Ca2Hf5O12 [C2] by r2SCAN with independent particles and HSE06's gap => Abbe number 43.4, spread of the absorption onset energy E_onset between polarisations 0.51 eV, electronic contribution to the relative permittivity at the independent-particle level 3.89, absorption coefficient at 589 nm 0.00 per μm
Sr2AuO3 [Cmcm] by r2SCAN with independent particles and HSE06's gap => Abbe number 8.9, spread of the absorption onset energy E_onset between polarisations 0.41 eV, electronic contribution to the relative permittivity at the independent-particle level 5.10, theoretical maximum solar cell efficiency for a film 500 nm thick 3.5 %, absorption coefficient at 589 nm 0.00 per μm
schafarzikite-type ZnSb2O4 by r2SCAN with independent particles and HSE06's gap => Abbe number 19.1, spread of the absorption onset energy E_onset between polarisations 0.10 eV, electronic contribution to the relative permittivity at the independent-particle level 4.32, theoretical maximum solar cell efficiency for a film 500 nm thick 0.2 %, absorption coefficient at 589 nm 0.00 per μm
Hg2SnS2Br2 [P21/c] by r2SCAN+rVV10 with independent particles and HSE06's gap => Abbe number 9.9, spread of the absorption onset energy E_onset between polarisations 0.04 eV, electronic contribution to the relative permittivity at the independent-particle level 6.15, theoretical maximum solar cell efficiency for a film 500 nm thick 5.0 %, absorption coefficient at 589 nm 0.00 per μm
wurtzite GaN [P6_3mc] by r2SCAN with independent particles and HSE06's gap => Abbe number 22.2, spread of the absorption onset energy E_onset between polarisations 0.02 eV, electronic contribution to the relative permittivity at the independent-particle level 4.94, theoretical maximum solar cell efficiency for a film 500 nm thick 2.6 %, absorption coefficient at 589 nm 0.00 per μm [lab value: electronic permittivity = 5.35 (wurtzite, high-frequency)]
Ba4SrSn5O15 [P4/mmm] by r2SCAN+rVV10 with independent particles and HSE06's gap => Abbe number 27.1, spread of the absorption onset energy E_onset between polarisations 0.01 eV, electronic contribution to the relative permittivity at the independent-particle level 3.92, theoretical maximum solar cell efficiency for a film 500 nm thick 1.8 %, absorption coefficient at 589 nm 0.00 per μm
CsGa3Se5 [P21/c] by r2SCAN+rVV10 with independent particles and HSE06's gap => Abbe number 12.9
MoO2Cl2 [R32] by r2SCAN with independent particles and HSE06's gap => Abbe number 10.1, spread of the absorption onset energy E_onset between polarisations 0.12 eV, electronic contribution to the relative permittivity at the independent-particle level 4.03, theoretical maximum solar cell efficiency for a film 500 nm thick 1.1 %, absorption coefficient at 589 nm 0.00 per μm
Rb3MgTiBr9 [P-31m] by r2SCAN with independent particles and HSE06's gap => Abbe number 6.4, spread of the absorption onset energy E_onset between polarisations 0.05 eV, electronic contribution to the relative permittivity at the independent-particle level 3.60, theoretical maximum solar cell efficiency for a film 500 nm thick 6.0 %, absorption coefficient at 589 nm 0.00 per μm
Cd2TaNbO6 [P3] by r2SCAN with independent particles and HSE06's gap => Abbe number 9.8, spread of the absorption onset energy E_onset between polarisations 0.00 eV, electronic contribution to the relative permittivity at the independent-particle level 4.36, theoretical maximum solar cell efficiency for a film 500 nm thick 2.5 %, absorption coefficient at 589 nm 0.00 per μm
ZnSn2O3 [Cmc2_1] by r2SCAN with independent particles and HSE06's gap => Abbe number 9.1, spread of the absorption onset energy E_onset between polarisations 0.25 eV, electronic contribution to the relative permittivity at the independent-particle level 4.91, theoretical maximum solar cell efficiency for a film 500 nm thick 2.9 %, absorption coefficient at 589 nm 0.00 per μm
Ba2ZrPoO6 [Fm-3m] by r2SCAN with independent particles and HSE06's gap => Abbe number 22.5, spread of the absorption onset energy E_onset between polarisations 0.00 eV, electronic contribution to the relative permittivity at the independent-particle level 4.74, theoretical maximum solar cell efficiency for a film 500 nm thick 0.0 %, absorption coefficient at 589 nm 0.00 per μm